Simulation summary

compound  system  method  remark  binding energy offset of the aluminum 2p3/2 photoemission peak from the substrate's own peak [eV]
amorphous Al2O3 with 7.2 OH per nm²  Al atom (bonded to 3 Cl, and to O of the surface) of intact adsorbed AlCl3, coverage 0.90 per nm²  PBEsol ΔSCF on r²SCAN+rVV10 geometries  its lab check passed, but had no case like this; one small patch, and a learned potential made the glass; the surface is metastable, as it has a lower form; a bond of the surface opens  0.82